DFT results

At the DFT (r2SCAN) level, Y2GaSe (R-3m) shows an Y 4d partial density of states at the Fermi level per eV per Y atom of 0.48, a Ga 4s partial density of states at the Fermi level per eV per Ga atom of 0.005, a Ga 4p partial density of states at the Fermi level per eV per Ga atom of 0.36 and a Se 4p partial density of states at the Fermi level per eV per Se atom of 0.029. At the DFT (r2SCAN) level, SrAu3Ga4 (P4/mmm) shows a Sr 4d partial density of states at the Fermi level per eV per Sr atom of 0.36, an Au 5d partial density of states at the Fermi level per eV per Au atom of 0.081, a Ga 4s partial density of states at the Fermi level per eV per Ga atom of 0.067 and a Ga 4p partial density of states at the Fermi level per eV per Ga atom of 0.36. According to DFT (r2SCAN), MgRu5Al6 (Immm) has a Ru 4d partial density of states at the Fermi level per eV per Ru atom of 0.34 and an Al 3p partial density of states at the Fermi level per eV per Al atom of 0.11. At the DFT (r2SCAN) level, ScIn2 (Cmmm) shows a Sc 3d partial density of states at the Fermi level per eV per Sc atom of 0.77, an In 5s partial density of states at the Fermi level per eV per In atom of 0.054 and an In 5p partial density of states at the Fermi level per eV per In atom of 0.21. At the DFT (r2SCAN) level, La2Ru5Si4 (Fmmm) shows a La 5d partial density of states at the Fermi level per eV per La atom of 0.24, a La 4f partial density of states at the Fermi level per eV per La atom of 0.028, a Ru 4d partial density of states at the Fermi level per eV per Ru atom of 0.16 and a Si 3p partial density of states at the Fermi level per eV per Si atom of 0.095. According to DFT (r2SCAN), TbHg3 (P63/mmc) has a Tb 5d partial density of states at the Fermi level per eV per Tb atom of 1.05 and a Hg 5d partial density of states at the Fermi level per eV per Hg atom of 0.020. According to DFT (r2SCAN), IrGaGe2 (Cmcm) has an Ir 5d partial density of states at the Fermi level per eV per Ir atom of 0.25, a Ga 4s partial density of states at the Fermi level per eV per Ga atom of 0.012, a Ga 4p partial density of states at the Fermi level per eV per Ga atom of 0.10, a Ge 4s partial density of states at the Fermi level per eV per Ge atom of 0.10 and a Ge 4p partial density of states at the Fermi level per eV per Ge atom of 0.078. At the DFT (r2SCAN) level, Sc3WRu4 (R-3m) shows a Sc 3d partial density of states at the Fermi level per eV per Sc atom of 0.14, a W 5d partial density of states at the Fermi level per eV per W atom of 0.34 and a Ru 4d partial density of states at the Fermi level per eV per Ru atom of 0.19. At the DFT (r2SCAN) level, CoGe4 (I4/mmm) shows a Co 3d partial density of states at the Fermi level per eV per Co atom of 0.75, a Ge 4s partial density of states at the Fermi level per eV per Ge atom of 0.072 and a Ge 4p partial density of states at the Fermi level per eV per Ge atom of 0.18. According to DFT (r2SCAN), Pd5Sb2Te2 (C2/m) has a Pd 4d partial density of states at the Fermi level per eV per Pd atom of 0.28, a Sb 5s partial density of states at the Fermi level per eV per Sb atom of 0.057, a Sb 5p partial density of states at the Fermi level per eV per Sb atom of 0.47, a Te 5s partial density of states at the Fermi level per eV per Te atom of 0.034 and a Te 5p partial density of states at the Fermi level per eV per Te atom of 0.46. At the DFT (r2SCAN) level, Ta2MoAu (P4/mmm) shows a Ta 5d partial density of states at the Fermi level per eV per Ta atom of 0.90, a Mo 4d partial density of states at the Fermi level per eV per Mo atom of 0.33 and an Au 5d partial density of states at the Fermi level per eV per Au atom of 0.20. According to DFT (r2SCAN), Hf4Co2Al5 (P2/m) has a Hf 5d partial density of states at the Fermi level per eV per Hf atom of 0.48, a Co 3d partial density of states at the Fermi level per eV per Co atom of 0.33 and an Al 3p partial density of states at the Fermi level per eV per Al atom of 0.22. At the DFT (r2SCAN) level, La2PtAu2 (C2/m) shows a La 5d partial density of states at the Fermi level per eV per La atom of 0.80, a La 4f partial density of states at the Fermi level per eV per La atom of 0.080, a Pt 5d partial density of states at the Fermi level per eV per Pt atom of 0.11 and an Au 5d partial density of states at the Fermi level per eV per Au atom of 0.048. At the DFT (r2SCAN) level, Ba3Pd2Sn7 (Cmmm) shows a Ba 5d partial density of states at the Fermi level per eV per Ba atom of 0.48, a Pd 4d partial density of states at the Fermi level per eV per Pd atom of 0.27, a Sn 5s partial density of states at the Fermi level per eV per Sn atom of 0.067 and a Sn 5p partial density of states at the Fermi level per eV per Sn atom of 0.55. According to DFT (r2SCAN), YAgAuSi2 (I-4m2) has an Y 4d partial density of states at the Fermi level per eV per Y atom of 0.37, an Ag 4d partial density of states at the Fermi level per eV per Ag atom of 0.047, an Au 5d partial density of states at the Fermi level per eV per Au atom of 0.060 and a Si 3p partial density of states at the Fermi level per eV per Si atom of 0.18. At the DFT (r2SCAN) level, V6MnAl (Amm2) shows a V 3d partial density of states at the Fermi level per eV per V atom of 0.95, a Mn 3d partial density of states at the Fermi level per eV per Mn atom of 0.71 and an Al 3p partial density of states at the Fermi level per eV per Al atom of 0.33.